{"formula": "SrIrAl4Si2", "sg": "No. 123", "xc": "r²SCAN", "resistivity–mean free path product along the worst axis [×10⁻¹⁶ Ω m²]": 39.2}
{"formula": "LaCo2GeB", "sg": "I4mm", "xc": "r²SCAN", "DOS at EF [per eV per atom]": 0.53}
{"formula": "Al4SnTe7", "sg": "No. 31", "xc": "r2SCAN+rVV10", "EFG tensor eigenvalue Vzz for Sn [×10²¹ V/m²]": -11.0, "ηQ(Sn)": 0.80}
{"formula": "C18H26MgN8O10S2", "sg": "No. 2", "xc": "r2SCAN+rVV10", "2p-projected electron count per C site in the occupied bands": 2.7, "mean energy of the filled carbon 2p states measured from the valence band edge [eV]": -4.70, "2p-projected electron count per O site in the occupied bands": 5.0, "mean energy of the filled oxygen 2p states measured from the valence band edge [eV]": -3.43, "2p-projected electron count per N site in the occupied bands": 3.1, "mean energy of the filled nitrogen 2p states measured from the valence band edge [eV]": -4.72}
{"formula": "Y6Zn5Sn", "sg": "No. 71", "xc": "r²SCAN", "average Bader volume per Y atom [Å3]": 17.7, "average Bader volume per Zn atom [Å3]": 27.4, "average Bader volume per Sn atom [Å3]": 36.5}
{"formula": "Au2GaSb", "sg": "No. 160", "xc": "r²SCAN", "average Bader volume per Au atom [Å3]": 23.9, "average Bader volume per Ga atom [Å3]": 14.8, "average Bader volume per Sb atom [Å3]": 22.8}
{"formula": "ScIrCuIn", "sg": "F-43m", "xc": "r²SCAN", "5s-projected electron count per In site in the occupied bands": 1.2, "DOS-weighted average of E − EF over occupied In 5s states [eV]": -6.70, "5p-projected electron count per In site in the occupied bands": 2.6, "DOS-weighted average of E − EF over occupied In 5p states [eV]": -3.46}
{"formula": "K8CaSe6", "sg": "I-42m", "xc": "r2SCAN+rVV10", "bare plasma frequency ωpl [eV]": 2.22, "RMS Fermi velocity [×10⁵ m/s]": 3.91, "bulk resistivity × electron mean free path [×10⁻¹⁶ Ω m²]": 109, "lowest Drude plasma frequency [eV]": 0.21, "maximum plasma energy ħω_p [eV]": 3.83, "ρλ product along the best axis [×10⁻¹⁶ Ω m²]": 41.7}